| Compound | System | Functional | Remark | Energy (enthalpy) relative to AbbA BccB stacking [meV per unit cell] | Interlayer spacing between the facing atomic planes [Å] | Electrostatic potential step (vacuum above minus below) [mV] |
|---|---|---|---|---|---|---|
| parallel bilayer of GaSe with its upper layer shifted 5/12 of the cell's long diagonal from AbbA AbbA stacking | under a vertical pressure of 1 GPa, sites lettered from the bottom, anions in capitals, AbbA BccB is at 1/3 | r2SCAN+rVV10 | not checked against measurements | 12.50 | 3.189 | -16.8 |